Computed values

C at the (3 -4 0)/(2 -11 10) Σ75 asymmetric GB (52.2°) of fcc Rh, energetically lowest configuration sampled, 5.54 solute atoms per square nanometre by r2SCAN meta-GGA (remark: not checked against measurements; the solute changed the boundary's structure; a lower structure may exist) → segregation energy from its most stable site in bulk Rh, mean per solute atom (negative if bound) -0.70 eV